Computed values

Within ωB97M-V/C-PCM//B3LYP-D4, the aqueous In(OH)₂(H₂O)-SbH₂ + HBr reaction (In–Sb cleavage, InSb cluster model) (3 further explicit waters, etchant at 1 mol/L, its parts already together, direct path with no adduct) (remark: this method missed its lab check; includes the metal's uptake of water; the metal may hold too few waters) is found to have a Gibbs energy change ΔG for forming the prereaction complex from the separated reactants at 25 °C of -56.6 kJ mol⁻¹, a free energy ΔG at 25 °C of the first activated complex, for transfer of H, taking the separated reactants as zero of 79.7 kJ mol⁻¹, a ΔG(intermediate) vs. separated reactants (bond intact, no new ligand on the metal except H2O, 25 °C) of 38.7 kJ mol⁻¹, a Gibbs energy of the second transition state relative to the separated reactants (In-Br forms and In-Sb breaks, 25 °C) of 55.0 kJ/mol and a relative Gibbs energy of the post-reaction complex (25 °C, separated reactants as zero) of -0.6 kJ mol⁻¹.

the gas-phase dissociation BMe2Et → BMe2 + C2H5 was studied in PBE0-D3(BJ)//ωB97X-D3(BJ) (remark: not checked against measurements), where its dissociation energy at 0 K equals 4.10 eV.

Within HSE06, a complex of a substitutional carbon impurity and a substitutional antimony impurity (CSi–SbSi) in diamond cubic Si (charge 0, spin 1/2, about C3v symmetry, nucleus: Si with 4 Si at 2.35 to 2.37 Å, 5.63 Å from the atom with the most spin, mean of 3 alike) is found to have a spin-up minus spin-down electron count in the atom's Voronoi cell of 0.010 electrons, a PAW-sphere s spin population of the atom of 0.002 electrons and a PAW-sphere p spin population of the atom of 0.003 electrons.

gaseous PbS⁺ (doublet, cation of: lead monosulfide) was studied in ωB97X-D3(BJ), where its Pb–S separation equals 2.421 Å.